Simulation summary

Calculations on tetragonal Rb2MgSiO4 (I-4, no. 82) with DFT-r2SCAN yield a ρ of 3.77 g/cm³, a ΔE vs. competing phases of -26 meV per atom and an energy of cohesion of 5.05 eV per atom.
With DFT-r2SCAN, we obtain for hexagonal W4ReP5 (P-6m2, no. 187) a ρ of 12.44 g/cm³, an energy of cohesion of 5.99 eV per atom and a DOS at EF of 0.357 per eV per atom.